Calculated properties

At the HSEsol level, In3NAsSb (space group Cm, monoclinic) (Cm order with 56% unlike pairs) (remark: doubtful: it includes the strain energy of another functional's geometry) shows a total energy with respect to the Cm configuration with 33% unlike-atom pairs of -49.83 meV per atom.